Calculated properties

Calculations on pseudomorphic Ni/Cu(100) (3 monolayers) with r²SCAN+rVV10 yield a surface work function of 4.97 eV, a shortest bond from the contact layer to a substrate Cu atom of 2.48 angstrom, a Bader charge per atom in the first layer of -0.03 e, a magnitude of the topmost atomic layer's Hirshfeld magnetic moment per atom (spin only) of 0.78 Bohr magnetons and an ε_d − E_F (top layer) of -1.57 eV.
With HSE06 + one-dimensional multiphonon theory, we obtain for Os replacing Ga in InGaZnO4 in P2/m, no. 10 (with its cations ordered, net spin 2 μB at charge +3 and 1 μB at charge +2) (remark: the carrier changes its orbital on the way; other routes probably dominate; the repulsion is overstated; such values missed their lab check badly, and real capture can be far faster) a hole capture cross section by direct multiphonon emission at 300 K for the defect in charge state +2 of 1.5e-22 cm², a hole capture cross section by direct multiphonon emission at 150 K for the defect in charge state +2 of 2.7e-24 cm², a hole capture cross section by direct multiphonon emission at 450 K for the defect in charge state +2 of 9.3e-22 cm², a C_p (300 K, direct multiphonon capture, defect charge q = +2 before capture) of 1.2e-15 cm³/s and an apparent activation energy E_σ for hole capture at charge +2, from the cross-section near 300 K of 0.13 eV.
With HSE06 on r²SCAN geometries, we obtain for an O atom (bonded to 3 In and 1 Zn at 2.06 to 2.29 Å) in amorphous In-Ga-Zn-O (In:Ga:Zn = 3:1:1) (defect-free, quenched sample 2) (remark: such values missed their lab check; a learned potential made the glass) a ¹⁷O quadrupole coupling C_Q (eQV_zz/h) of 3.29 MHz.
Calculations on the band of the antisymmetric C-H stretch of CH3 bonded to In (4 modes per cell) at the reacting site after the step O-H* + InMe3 → O-InMe2* + CH4 on hydroxylated (101) face of α-cristobalite SiO2 with 4.9 OH nm⁻² present as single silanols (1.6 nm² cell) with rev-vdW-DF2 (remark: not checked against measurements; the product may have lower forms) yield an integrated IR absorption intensity per cell, polarised along the surface normal of 7.1 km/mol.
With r²SCAN, we obtain for an O atom (bonded to 2 In, 1 Ga and 1 Zn; 3.61 Å from the defect) at an O vacancy holding one H (charge +1; as H on metal; the missing O was bonded to 1 In, 1 Ga and 2 Zn; nearest metals Zn at 1.8 Å, Zn at 2.1 Å, In at 2.5 Å, Ga at 2.9 Å and Zn at 3.4 Å) in amorphous In-Ga-Zn-O (In:Ga:Zn = 4:2:3) (remark: such values missed their lab check; a learned potential made the glass) a ¹⁷O quadrupole coupling C_Q (eQV_zz/h) of -2.60 MHz and a quadrupolar asymmetry of 0.87.
With r²SCAN+rVV10, we obtain for a Pca2_1 HfO2 (001) slab in vacuum (6 cation layers) (polar axis c, 1×2 cell, with 2 × (OH⁻ added on the positive face and H⁺ added on the negative face), doped with 1 Al for Hf and 1 F for O per 52 Å² cell, dopants in the middle layers) (remark: not checked against measurements; sensitive to the arrangement of H; the k-mesh can miss a band edge) an ionisation energy E_I on the P+ side of 6.96 eV, an IP on the negative side of the polarization of 5.85 eV, an electron affinity E_vac − E_C on the side with positive bound polarization charge of 2.75 eV, an EA (negative polar face) of 1.64 eV and a computed bandgap energy (counting any surface states) of 4.20 eV.
With r²SCAN on HSE06 geometries, we obtain for Cu replacing Ti in rutile TiO2 (charge -2, spin 1/2, about C2h symmetry, nucleus: O with 2 Ti at 1.82 to 1.91 Å and 1 Cu at 2.10 Å, 2.1 Å from the atom with the most spin, mean of 2 alike) (remark: in a test radical the isotropic part was over 25% off the all-electron value) an isotropic hyperfine parameter a for ¹⁷O of -20.6 MHz and an anisotropic ¹⁷O hyperfine coupling constant b (A∥ = a + 2b) of -8.79 MHz.
With HSE06 on r²SCAN geometries, we obtain for an In atom (bonded to 5 O; 3.96 Å from the defect) at an O vacancy holding one H (charge +1; as H on metal; the missing O was bonded to 3 In; nearest metals In at 2.0 Å, In at 2.3 Å, In at 2.4 Å, In at 3.1 Å and In at 3.6 Å) in amorphous In-Ga-Zn-O (In:Ga:Zn = 10:1:1) (remark: such values missed their lab check, which had only other elements; a learned potential made the glass) a ¹¹⁵In nuclear quadrupole coupling constant (C_Q) of 107 MHz.